- Pt₄GaSn (P4/mmm), neutral Sn vacancy (V_Sn), 24-atom supercell: PBEsol density of states within about 0.4 eV of the Fermi level 0.463 states/eV per atom
- Ti4As3 (I-43d): TPSS density of states within about 0.4 eV of the Fermi level 0.810 states/eV per atom
- Ca₂Cu₄Si₃P (P4mm), neutral Cu on the Si site (Cu_Si) (site 3 of 3), 40-atom supercell: r2SCAN+D4 density of states within about 0.4 eV of the Fermi level 0.262 states/eV per atom
- Zr₅C₄O (C2/m): PBEsol density of states within about 0.4 eV of the Fermi level 0.294 states/eV per atom
- Fe₂Co₃ (P3m1): MS-PBEl density of states within about 0.4 eV of the Fermi level 1.030 states/eV per atom, spin polarisation near the Fermi level -42.73 %, largest spin moment on one atom 2.528 μB
- Pt₇In₃ (P1̄), Ni replacing Pt (Ni_Pt) (site 1 of 4), 1 of 21 replaced: r²SCAN density of states within about 0.4 eV of the Fermi level 0.533 states/eV per atom
- MoCo₄Pt (F4̄3m): r2SCAN-L (remark: doubtful) density of states within about 0.4 eV of the Fermi level 1.313 states/eV per atom, spin polarisation near the Fermi level -49.53 %, largest spin moment on one atom 1.398 μB
- Chevrel-phase NaMo₆Se₈, neutral Se vacancy (V_Se) (next to 4 Mo), 30-atom supercell: r2SCAN+D3(BJ)-ATM (remark: doubtful: the average over energy may be far from the value at the Fermi level itself, and can even change the other way) density of states within about 0.4 eV of the Fermi level 0.411 states/eV per atom
- Sc₃Ti₅N₈ (R3̄m): BLYP density of states within about 0.4 eV of the Fermi level 0.372 states/eV per atom
- CuTiZrS4 (Imma), neutral Ti vacancy, 28-atom cell: r²SCAN (remark: doubtful: the average over energy may be far from the value at the Fermi level itself, and can even change the other way) density of states within about 0.4 eV of the Fermi level 0.191 states/eV per atom
- Zr₅Mo (P4/mmm): HSE06 density of states within about 0.4 eV of the Fermi level 1.178 states/eV per atom
- La₂PdNi₃As₄ (P4̄m2), neutral As on the Ni site (As_Ni) (4-fold site), 30-atom supercell: r²SCAN density of states within about 0.4 eV of the Fermi level 0.403 states/eV per atom
- Zr2AgIn (I4/mmm), neutral Zr-on-In antisite, 32-atom cell: r²SCAN density of states within about 0.4 eV of the Fermi level 0.973 states/eV per atom
- K₂ZrTaO₆ (Fm3̄m), Sn replacing Zr (Sn_Zr), 1 of 4 replaced: PBEsol density of states within about 0.4 eV of the Fermi level 0.489 states/eV per atom
- WReS₂Te₂ (Cm): HSE06+D3(BJ) density of states within about 0.4 eV of the Fermi level 0.113 states/eV per atom
- HfTa₅C₆ (P4/mmm), B replacing C (B_C) (site 3 of 4), 1 of 24 replaced: SOGGA density of states within about 0.4 eV of the Fermi level 0.293 states/eV per atom